{"compound": "short-circuited RhAl(001)/wz-Zn₀.₆₇Mg₀.₃₃O(0001)/RhAl(001) heterostructure with each electrode terminated by its Al plane", "system": "8 cation monolayers, ordered supercell with zigzag chains of the less abundant cation, CsCl-type RhAl strained to match the film in-plane, single-domain", "method": "RPBE on r2SCAN+rVV10 geometries", "remark": "not checked against measurements; the electrode is strained by up to 5.8%; an interface reacted; a band edge is near the Fermi level in r2SCAN+rVV10, so carriers may spill into the film", "out-of-plane electric field E_film (negative if opposed to the polarization P) [MV/cm]": 2.9}
{"compound": "ferroelectric Pca2_1 HfO₂(001) film sandwiched between Ti-terminated TiB₂(0001) electrodes under short-circuit conditions", "system": "monodomain ferroelectric 8 cation layers thick, AlB₂-phase TiB₂ strained to be commensurate with it, sharp interfaces, zero of polarization at cubic fluorite", "method": "LDA on r2SCAN+rVV10 geometries", "remark": "not checked against measurements", "out-of-plane electric field E_film (negative if opposed to the polarization P) [MV/cm]": -1.7}
{"compound": "ferroelectric o-phase (Pca21) Hf₀.₅Zr₀.₅O₂ (001) layer between two grounded Mo (110) contacts", "system": "thickness 8 cation layers, ordered alloy, bcc-Mo strained to the film's in-plane lattice, single domain, abrupt interfaces, cubic fluorite as the polarization reference, top interface enriched by 1/2 O per outermost cation, polarization pointing down", "method": "r2SCAN+rVV10", "remark": "not checked against measurements", "out-of-plane electric field E_film (negative if opposed to the polarization P) [MV/cm]": 0.7}
{"compound": "tetragonal P4mm PbTiO₃ (001) grown on a SrO-terminated SrRuO₃(001) bottom electrode and capped with an Ag(001) top electrode, in short circuit", "system": "17 cation planes, TiO₂-terminated, cubic perovskite SrRuO₃ and fcc Ag electrodes strained to the film, abrupt single-domain model, P down, away from the top interface", "method": "PBEsol on r2SCAN+rVV10 geometries", "remark": "not checked against measurements; the top electrode is strained by up to 5.0%; sensitive to the k-mesh; carriers spilled into the film in r2SCAN+rVV10, so barriers and fields reflect a pinned band edge, not the interface", "out-of-plane electric field E_film (negative if opposed to the polarization P) [MV/cm]": -3.5}